Simulation summary

monoclinic Al$_2$As$_6$GaIn$_3$ (space group Cm), neutral Al monovacancy (V$_{Al}$) (site 1 of 2), 36 atoms per supercell, pure elements as reference by SevenNet-0 (machine-learned potential) => formation energy 2.36 eV
tetragonal AuPt$_2$Sc$_3$ (space group P4/mmm), neutral Sc antisite on the Pt site (Sc$_{Pt}$), 24 atoms per supercell, pure elements as reference by MACE-MPA-0 (machine-learned potential) => formation energy 2.65 eV
tetragonal CCeCr$_2$Si$_2$ (space group P4/mmm), neutral Ce monovacancy (V$_{Ce}$), 24 atoms per supercell, pure elements as reference by DFT-PBEsol => formation energy 4.86 eV
La2GeBr2 (space group P-3m1), neutral Br interstitial, 35-atom cell, from the pure elements by PET-OMat-S+D3(BJ) (machine-learned potential) => formation energy -1.00 eV
In4Al2N5As (space group Cm), neutral In vacancy (site 1 of 4), 36-atom cell, from the pure elements by DFT (r2SCAN) => formation energy 3.37 eV
monoclinic FeRbSe$_2$ (space group C2/c), neutral Se monovacancy (V$_{Se}$), 32 atoms per supercell, pure elements as reference by DFT (LDA) (remark: doubtful: it includes the strain energy of another functional's geometry) => formation energy 2.29 eV
rhombohedral C$_3$Hf$_4$S (space group R$\bar{3}$m), neutral Hf monovacancy (V$_{Hf}$) (3-fold site), 32 atoms per supercell, pure elements as reference by r²SCAN+D3(BJ) => formation energy 3.14 eV
MgB (space group R-3m), neutral B interstitial, 52-atom cell, B-rich by MACE-MPA-0 (machine-learned potential) => formation energy 1.35 eV